{"formula": "tetragonal Ti3IrRh2", "sg": "P4/mmm", "xc": "DFT-HSE06", "density of electronic states g(E) within roughly 0.2 eV on either side of the Fermi level [states/eV per atom]": 0.488}